Calculated properties

| compound | method | remark | Allen-Feldman thermal conductivity at 300 K [W/(m K)] | thermal diffusivity at 300 K [mm²/s] |
|---|---|---|---|---|
| amorphous Sn0.1Ge0.5Sb0.1Te0.3 | r2SCAN+rVV10 | a learned potential made the glass; this method failed its lab check; its conductivities tend to be low | 0.197 | 0.142 |
| amorphous Al2O3-Ta2O5-HfO2-SiO2 (26.4 mol% SiO2, 20.1 mol% Al2O3 and 18.8 mol% Ta2O5, balance HfO2) | r2SCAN+rVV10 | a learned potential made the glass; this method failed its lab check; its conductivities tend to be low | 0.703 | 0.314 |
| amorphous Pb38Nb32Bi30 oxide | r2SCAN+rVV10 | a learned potential made the glass; this method failed its lab check; its conductivities tend to be low | 0.436 | 0.230 |
| amorphous Si0.89C0.06N0.05 (ρ = 2.272 g/cm³) | r2SCAN+rVV10 | a learned potential made the glass; this method failed its lab check; its conductivities tend to be low | 0.731 | 0.437 |
| amorphous Al0.68Y0.32O1.5 | r2SCAN+rVV10 | a learned potential made the glass; this method failed its lab check; its conductivities tend to be low | 1.06 | 0.447 |
| amorphous Al2O3-Ta2O5 (49 mol% Ta2O5, balance Al2O3) | r2SCAN+rVV10 | a learned potential made the glass; this method failed its lab check; its conductivities tend to be low | 0.756 | 0.335 |
| amorphous Ge48Sb14Te38 | r2SCAN+rVV10 | a learned potential made the glass; this method failed its lab check; its conductivities tend to be low | 0.169 | 0.127 |
| amorphous Ge30Sb19Sn12Te39 | r2SCAN+rVV10 | a learned potential made the glass; this method failed its lab check; its conductivities tend to be low | 0.163 | 0.127 |